DFT results

Calculations on polar orthorhombic (Pca21) Hf0.25Zr0.75O2 with Si on 3.12% of the cation sites (stress-free, one quasi-random Zr24Hf7SiO64 cell) with r²SCAN (remark: not checked against measurements) yield a computed band gap (counting any defect levels) of 4.45 eV.
Calculations on antipolar o-ZrO$_2$ (Pbca) with 6.25% Nd cation substitution compensated by 1.56% vacancies on the O sublattice (clamped to the polar phase's (001) plane at +2% biaxial strain, in its own lowest orientation, one quasi-random Zr30Nd2O63 cell) with GGA-PBEsol (remark: not checked against measurements; 4f levels left out) yield a computed band gap (counting any defect levels) of 3.49 eV.
Calculations on Ba/Nb co-doped tetragonal Hf$_{0.5}$Zr$_{0.5}$O$_2$ (P42/nmc) with 6.25% Ba and 12.5% Nb on the cation sites (stress-free, one quasi-random Hf13Zr13Nb4Ba2O64 cell) with HSE06 on r2SCAN+rVV10 geometries (remark: not checked against measurements; the tetragonal cell is distorted, and is tetragonal only on average) yield a computed band gap (counting any defect levels) of 4.40 eV.
Calculations on lithium and silicon co-doped AlN, rocksalt phase, at 12.5% and 25% of the cation sites, respectively (stress-free, one quasi-random Al30Si12Li6N48 cell) with DFT-LDA (remark: the same calculation in HSE06 missed its lab check) yield a computed band gap (counting any defect levels) of 3.00 eV.
Calculations on antipolar o-ZrO$_2$ (Pbca) with 6.25% Ag cation substitution compensated by 4.69% vacancies on the O sublattice (stress-free, one quasi-random Zr30Ag2O61 cell) with HSE06 on r2SCAN+rVV10 geometries (remark: not checked against measurements) yield a computed band gap (counting any defect levels) of 3.99 eV.
With r²SCAN, we obtain for Pca2₁ HfO$_2$ with 12.5% Gd on cation sites, compensated by vacancies on 3.12% of O sites (clamped to the polar phase's (111) plane at +2% biaxial strain, in its own lowest orientation, one quasi-random Hf28Gd4O62 cell) (remark: not checked against measurements; 4f levels left out) a computed band gap (counting any defect levels) of 4.41 eV.
With HSE06 on r2SCAN+rVV10 geometries, we obtain for tetragonal (P42/nmc) Hf0.5Zr0.5O2 with C on 1.56% of the anion sites and compensating vacancies on 1.56% of the O sites (stress-free, one quasi-random Hf16Zr16CO62 cell) (remark: not checked against measurements) a computed band gap (counting any defect levels) of 4.04 eV.
Calculations on zinc-blende-type Al$_{0.75}$Sc$_{0.25}$N alloyed with Mg and Zr at cation fractions of 8.33% and 8.33%, respectively (stress-free, one quasi-random Al28Sc12Zr4Mg4N48 cell) with r2SCAN+rVV10 (remark: the same calculation in HSE06 missed its lab check) yield a computed band gap (counting any defect levels) of 2.57 eV.
With HSE06 on r2SCAN+rVV10 geometries, we obtain for magnesium- and germanium-codoped wurtzite AlN, with 4.17% and 4.17% of cation sites occupied, respectively (stress-free, one quasi-random Al44Mg2Ge2N48 cell, uniform polarization reversal through the layered hexagonal structure) a computed band gap (at the transition state) of 4.07 eV.
With HSE06 on r2SCAN+rVV10 geometries, we obtain for Pca2₁ HfO$_2$ with 6.25% La on cation sites, compensated by vacancies on 1.56% of O sites ((001) film at -1% biaxial strain, one quasi-random Hf30La2O63 cell, uniform polarization reversal with oxygen crossing the cation planes, through Pbcm) a computed band gap (at the transition state) of 4.99 eV.
With r2SCAN+rVV10, we obtain for perovskite BaZrO$_3$ with 1 Ga_Zr and 1 Nb_Zr substitutions in 8 formula units (lowest arrangement found, stress-free, space group C2/m) (remark: not checked against measurements; its symmetry isn't settled) a computed band gap of 3.04 eV.
Calculations on m-phase Hf$_{0.5}$Zr$_{0.5}$O$_2$ (P21/c) containing lanthanum at 6.25% and tantalum at 6.25% of all cations (clamped to the polar phase's (001) plane at +2% biaxial strain, in its own lowest orientation, one quasi-random Hf14Zr14La2Ta2O64 cell) with r2SCAN+rVV10 (remark: not checked against measurements) yield a computed band gap (counting any defect levels) of 4.06 eV.
With HSE06 on r2SCAN+rVV10 geometries, we obtain for polar orthorhombic Hf$_{0.5}$Zr$_{0.5}$O$_2$ (space group Pca2_1) with 6.25% of the cations replaced by Sc and 3.12% by W (stress-free, one quasi-random Zr15Hf14Sc2WO64 cell, uniform polarization reversal with oxygen crossing the cation planes, through Pbcm) a computed band gap (at the transition state) of 3.89 eV.
Calculations on an anatase TiO$_2$/GeO$_2$ (100) superlattice (2 and 2 cation planes in turn, stress-free, space group Pmna) with DD-PBE0 on r2SCAN+rVV10 geometries (remark: not checked against measurements) yield a computed band gap of 4.55 eV.
With HSE06 on r2SCAN+rVV10 geometries, we obtain for zinc-blende-type AlN alloyed with Li and Si at cation fractions of 4.17% and 8.33%, respectively (stress-free, one quasi-random Al42Si4Li2N48 cell) (remark: this method missed its lab check) a computed band gap (counting any defect levels) of 3.08 eV.
With HSE, we obtain for polar orthorhombic (Pca21) ZrO2 with Sc on 12.5% of the cation sites and W on 6.25% of the cation sites (stress-free, one quasi-random Zr26Sc4W2O64 cell) (remark: not checked against measurements) a computed band gap (counting any defect levels) of 3.95 eV.
With r²SCAN, we obtain for m-phase HfO$_2$ (P21/c) containing yttrium at 12.5% and molybdenum at 6.25% of all cations (stress-free, one quasi-random Hf26Y4Mo2O64 cell) (remark: not checked against measurements) a computed band gap (counting any defect levels) of 1.96 eV.
With HSE06 on r2SCAN+rVV10 geometries, we obtain for antipolar orthorhombic (Pbca) Hf0.75Zr0.25O2 with Al on 12.5% of the cation sites and compensating vacancies on 3.12% of the O sites (stress-free, one quasi-random Hf21Zr7Al4O62 cell) (remark: not checked against measurements) a computed band gap (counting any defect levels) of 5.55 eV.
Calculations on polar orthorhombic (Pca21) HfO2 with Y on 6.25% of the cation sites and compensating vacancies on 1.56% of the O sites ((001) film at -2% biaxial strain, one quasi-random Hf30Y2O63 cell, uniform polarization reversal through the tetragonal structure) with HSE06 on r2SCAN+rVV10 geometries yield a computed band gap (at the transition state) of 5.45 eV.
Calculations on polar orthorhombic (Pca21) ZrO2 with Mg on 3.12% of the cation sites and W on 3.12% of the cation sites (stress-free, one quasi-random Zr30MgWO64 cell, uniform polarization reversal through the tetragonal structure) with HSE06 on r2SCAN+rVV10 geometries yield a computed band gap (at the transition state) of 4.17 eV.
Calculations on beryllium and tin co-doped AlN, rocksalt phase, at 12.5% and 12.5% of the cation sites, respectively (stress-free, one quasi-random Al36Be6Sn6N48 cell) with DFT-LDA (remark: the same calculation in HSE06 missed its lab check) yield a computed band gap (counting any defect levels) of 3.14 eV.
With HSE, we obtain for t-Hf$_{0.25}$Zr$_{0.75}$O$_2$:Y (P42/nmc) with 6.25% Y on the cation sublattice and 1.56% charge-compensating V_O on the O sublattice (stress-free, one quasi-random Zr23Hf7Y2O63 cell) (remark: not checked against measurements) a computed band gap (counting any defect levels) of 5.75 eV.
With HSE06 on r2SCAN+rVV10 geometries, we obtain for polar orthorhombic (Pca21) ZrO2 ((101) film at -3% biaxial strain) (remark: not checked against measurements) a computed band gap of 5.52 eV.
With r²SCAN, we obtain for Cd-substituted wurtzite ZnO (8.33% cation-site substitution) ((0001) film at +2% biaxial strain, one quasi-random Zn44Cd4O48 cell) (remark: the same calculation in HSE06 missed its lab check) a computed band gap (counting any defect levels) of 1.11 eV.